DFT results

Task: estimate the DFT (r2SCAN) result for the (100) surface of Pt5Cu2Ga (Pbam) (13.4 Å film).
Answer: work function 4.90 eV